NiPdO2 (I4122) by SCAN+rVV10 (remark: doubtful: it includes the strain energy of another functional's geometry) → energy of mixing from PdO and NiO in the P42/mmc structure 24.38 meV/atom